DFT results

- MoS2(0001) (P6_3/mmc)/LaSF(001) (P4/nmm) interface: r²SCAN+rVV10 with HSE06 band edges valence-band offset (MoS2 minus LaSF) 1.10 eV, conduction-band offset (MoS2 minus LaSF) 0.20 eV
- ZnSe(110) (F-43m)/La2Zr2O7(110) (Fd-3m) interface: r²SCAN+rVV10 with HSE06 band edges valence-band offset (ZnSe minus La2Zr2O7) 2.09 eV, conduction-band offset (ZnSe minus La2Zr2O7) -1.12 eV